Calculations on monoclinic Ca2GaTe4 (P21/m, No. 11) (on the lattice of Ba2GaTe4) with r2SCAN meta-GGA yield a DOS near E_F (about ±0.4 eV) of 0.090 states/eV per atom.
With DFT-LDA, we obtain for monoclinic La8Pt2Se2TeS3 (C2/m, No. 12) a DOS near E_F (about ±0.4 eV) of 0.705 states/eV per atom.
Calculations on monoclinic Ti2WMoSe8 (Cm, No. 8) with r2SCAN meta-GGA yield a DOS near E_F (about ±0.4 eV) of 0.519 states/eV per atom.
With WC, we obtain for monoclinic HgSnAs2 (Cm, No. 8) (remark: doubtful) a DOS near E_F (about ±0.4 eV) of 0.195 states/eV per atom.